First-principles data

Task: estimate the one-shot HSE06 on r2SCAN+rVV10 orbitals and geometries result for an isolated slab with 6 metal-atom layers built from bulk P42/nmc ZrO₂ in the (001) orientation (hkl for a 3.6 × 3.6 × 5.2 Å cell, 2 O_ads (peroxo) per 26 Å² cell per side) (remark: not checked against measurements; the k-mesh can miss a band edge).
Answer: IP (average of both sides) 7.55 eV, average electron affinity (EA) of the top and bottom surfaces 3.16 eV and calculated energy gap (counting any surface states) 4.4 eV

Task: estimate the r2SCAN+rVV10 result for the band of the scissor of NH2 bonded to Si (one mode per cell) at the reacting site before the step N-HfCl3* + NH3 → N-HfCl2(NH2)* + HCl (earlier: HfCl4 binds at N-H and loses Cl as HCl) on (0001)-oriented β-Si₃N₄ with 6.0 NH₂ and 6.0 NH surface species per nm² (1.5 nm² per periodic cell) (remark: not checked against measurements).
Answer: I_IR per cell (E ⊥ surface) 24 km/mol

Task: estimate the LAK on r2SCAN geometries result for an O atom (bonded to 2 In, 1 Ga and 1 Zn; 3.33 Å from the defect) at interstitial H (charge -1; as H on metal; nearest metals Zn at 1.6 Å, Zn at 1.8 Å, In at 2.7 Å, In at 2.7 Å and Zn at 3.2 Å) in a-InGaZnO₄ (remark: such values missed their lab check; a learned potential made the glass; usually not the lowest form at this charge; includes a lasting rearrangement of the glass).
Answer: ¹⁷O C_Q 1.89 MHz

Q: What does HSE06 on r2SCAN geometries give for a Zn atom (bonded to 5 O; 3.76 Å from the defect) at an O vacancy (charge +2; the missing O was bonded to 2 In and 2 Zn; nearest metals In at 1.6 Å, Zn at 2.8 Å, In at 2.8 Å, Zn at 3.2 Å and Zn at 3.2 Å) in amorphous In-Zn oxide (In:Zn = 1:3) (remark: such values missed their lab check; a learned potential made the glass; includes a lasting rearrangement of the glass)?
A: The ⁶⁷Zn NMR quadrupolar coupling parameter C_Q is 17.6 MHz.

Q: What does LAK on r2SCAN geometries give for heavily doped InGaZnO₄ (R3m) in which 1.4×10²¹ titanium atoms per cm³ replace 11.1% of the gallium atoms (Ga/Zn layer-ordered crystal, periodic neutral dopants, pristine r2SCAN cell, no SOC) (remark: not checked against measurements; one dopant per cell can't show mixed charge states)?
A: The free-electron count per dopant is 1.

Q: What does rev-vdW-DF2 give for Cu_4 on fully CH₃-terminated Si(111) (one CH₃ on each top Si atom) (putative global minimum, unreacted with the surface) (remark: the same calculation in r2SCAN+rVV10 missed its lab check; an atom lies within the surface; includes the cost of raising sunken adatoms to the surface)?
A: The average adatom–adatom binding energy per atom of the cluster, isolated-adatom reference (positive = attractive) is 0.00 eV.

Task: estimate the transition-state theory on r2SCAN+rVV10 result for the reaction O-H* + EtI → O-C2H5* + HI (EtI = iodoethane) on methylated amorphous SiO₂ with 2.8 Si-CH₃/nm² and 1.4 OH/nm² (model of SiOCH) (lateral cell area 1.45 nm², under 10 Pa of gas) (remark: not checked against measurements; one patch of a glass that a learned potential made; the slab may have a lower form).
Answer: E_a,des of the gaseous product at 250 °C (Arrhenius) 0.22 eV, log10 of the prefactor of desorption of the gaseous product in s⁻¹ at 250 °C 15.2 and lg(k_des/s⁻¹) for gaseous product desorption, T = 250 °C 13.0

Q: What does transition-state theory on r2SCAN+rVV10 give for the reaction Si-[C3H9Si]* + Hf(NMe2)4 → Si-Hf(NMe2)3* + [C3H9Si]NMe2* (Hf(NMe2)4 = tetrakis(dimethylamido)hafnium) at a full inhibitor layer of (dimethylamino)trimethylsilane (bound by SiMe3(NMe2) → SiC3H9* + C2H6N*; 1.3 per nm²) on clean TiSi₂(001) with the C54 structure (lateral cell area 1.57 nm², under 10 Pa of gas) (remark: not checked against measurements; other bonds change too; the slab has a lower form; with estimated vibrations)?
A: The log10 of the prefactor of the reaction from the adsorbed state in s⁻¹ at 250 °C is 8.1 and the base-10 logarithm of the unimolecular rate constant from the adsorbed state in s⁻¹ at 250 °C is -10.2.

Q: What does r2SCAN-D4//ωB97X-D3(BJ) give for the gas-phase dissociative ionization e⁻ + HfCl3(Me-amd) → HfCl2(Me-amd)⁺ + Cl + 2 e⁻ (Me-amd: N,N'-dimethylacetamidinato) (remark: not checked against measurements)?
A: The 0 K thermochemical limit for the reaction is 10.63 eV.

Q: What does optB88-vdW//rev-vdW-DF2 give for splitting of chemisorbed CC(O)CC(CF₂)O into adsorbed CCCC(CF₂)O and an oxygen adatom on Al-terminated θ-CuAl₂(001) (remark: not checked against measurements; the surface itself rearranges)?
A: The ΔE of reaction with adsorbates at infinite separation is -1.52 eV.

Q: What does ωB97M-V//ωB97X-D3(BJ) give for the gas-phase dissociation RuH(CO)2⁻ → Ru(CO)2⁻ + H (remark: not checked against measurements; unsure, as CCSD(T) disagrees)?
A: The E_diss at 0 K is 3.16 eV.

Q: What does BEEF-vdW on rescaled rev-vdW-DF2 geometries give for atomic H on the ferromagnetic Co(0001) surface (2.1 × 10¹⁴ H atoms/cm², lowest-energy position) (remark: the same calculation in rev-vdW-DF2 missed its lab check on pure metals)?
A: The chemisorption energy of hydrogen (reference: 0.5 H₂ gas, exothermic negative) is -0.34 eV.

Task: estimate the PBEsol ΔSCF on r2SCAN+rVV10 geometries result for a surface Ru atom (bonded to H and 9 Ru; level with the adsorbate-free surface's top heavy atom) beside reacted EtI (split into C2H5 (on Ru) and I (on Ru)) on bare Ru(0001) surface (areal coverage of 0.99 per square nanometer) (remark: its lab check passed, but had no case like this; other products may be lower).
Answer: binding energy of the Ru 3d5/2 photoemission line (zero at the Fermi level, calibrated using one measured line) 279.69 eV and Ru 3d5/2 binding energy shift relative to the substrate peak -0.30 eV

Task: estimate the ωB97M-V//ωB97X-D3(BJ) result for the gas-phase dissociation AuMe(N2)⁺ → Au(N2) + CH3⁺ (remark: not checked against measurements; a ligand is only loosely held, with no true bond).
Answer: E_diss at 0 K 3.81 eV

Task: estimate the r2SCAN-D4/SMD//B3LYP-D4 result for H₂O₂-mediated Y–O bond scission in the Y₂O₃ model cluster Y(OH)₂(H₂O)-OY(OH)₂(H₂O) in water without cleavage of the etchant's O–O bond (1 M etchant, 3 more waters treated explicitly, bond from the metal to the incoming group forms first) (remark: this method missed its lab check; the change with temperature is unreliable; the metal has fewer neighbors than in many solids, so may react far more easily than its film; the metal may hold too few waters; ωB97M-V's barriers on metals are below measured ones; forms with a further bridge, which can be much lower, were left out).
Answer: log10 of the per-bond transition state theory rate in s⁻¹ at 80 °C in 1 M etchant 5.8

Task: estimate the transition-state theory on r2SCAN+rVV10 result for the reaction [C5H7O2]* + MoOF4 → F* + [C5H7O2]MoOF3* at a full inhibitor layer of acetylacetone (enol) (bound by Hacac → C5H7O2* + ½ H2; 2.7 per nm²) on pristine W(110) (lateral cell area 1.48 nm², under 10 Pa of gas) (remark: not checked against measurements; an unconfirmed saddle; the adsorbed precursor is ionized, so this holds only at about one per cell; with estimated vibrations).
Answer: log10 of the prefactor of the reaction from the adsorbed state in s⁻¹ at 400 °C 10.7 and base-10 logarithm of the unimolecular rate constant from the adsorbed state in s⁻¹ at 400 °C 6.3